Computed values

We ran PBEsol on the (010) surface of InTe (C2/m) (8.8 Å film) and found that its ⟨d_NN⟩ is 2.837 angstrom, its height difference between the highest and lowest nuclei in the film is 9.838 angstrom and its minimum atomic pair distance r_min is 2.814 angstrom.

When NaLiNb2O6 (R3) is calculated with r2SCAN, the incompressibility is 87 GPa.

When GaAl2P3 (I-4m2) is calculated with PBEsol, the cell length a is 3.864 angstrom, the c-axis lattice parameter is 16.36 angstrom, the mass density is 2.946 g/cm^3, the ⟨d_NN⟩ is 2.364 angstrom and the minimum atomic pair distance r_min is 2.362 angstrom.

We ran PBEsol+D3(BJ) on the AuAlGa(110) surface (F-43m) (10.6 Å thick layer) and found that its near-Fermi-level density of states (DOS, window half-width ≈ 0.2 eV) is 0.340 states/eV per atom.